Q: What does PBEsol give for the (010) surface of Mn6Rh5Pd in Cmmm (6.4 Å film)?
A: The surface energy γ is 2.22 J m-2.